Calculated properties

Sc3RhB7 (Cmcm) by DFT-r2SCAN -> Sc 3d projected DOS at the Fermi level (states/eV per Sc atom) 0.54, Rh 4d projected DOS at the Fermi level (states/eV per Rh atom) 0.48, B 2p projected DOS at the Fermi level (states/eV per B atom) 0.10
WPt2Cu (P4/mmm) by DFT-r2SCAN -> interband contribution to ε2 at 3 eV 22, interband contribution to ε2 at 5 eV 8.1